Calculated properties

| compound | symmetry | functional | G_VRH [GPa] | Young's modulus E in the Hill approximation [GPa] |
|---|---|---|---|---|
| Mg2Cd2SeTe3 | Amm2 | PET-MAD-S 1.6 (machine-learned potential) | 12.96 | 34.99 |